Simulation summary

Formula & Symmetry & Method & DOS at the Fermi level [per eV per atom] \\
\hline
tetragonal Mg4VPt5 & P4/mmm, tetragonal & DFT-r2SCAN & 0.34 \\
Ta2NbRh & P4/mmm & DFT-r2SCAN & 0.82 \\